compound & case & theory & remark & defect relaxation volume for q = 0 [Å^3] & biaxial strain coefficient of the defect formation energy ((001) plane, tensile positive), lowest value over all orientations, charge state 0 [meV/%] & max. slope of formation energy vs. (001) biaxial tensile strain across orientational variants of the defect, charge 0 [meV/%] & strain derivative of the defect formation energy for uniaxial stress along [110] (tensile strain positive), charge state 0, minimum over defect orientations [meV/%] & highest slope of formation energy vs. tensile strain among defect orientations, uniaxial stress along [110], charge 0 [meV/%] \\
\hline
Si & Au substitutional, charge-state-specific ground-state geometry & r²SCAN & the spin is unsure & 2.4 & -135 & 40 & -107 & 19 \\